Simulation summary

We ran vdW-DF-cx on wurtzite gallium antimonide (P6_3mc) and found that its lowest optical phonon at the zone centre (negative if imaginary) is 33.66 cm⁻¹.

When SnCdO2 (P4mm) is calculated with r²SCAN+rVV10, the volume is 16.6 Å³ per atom.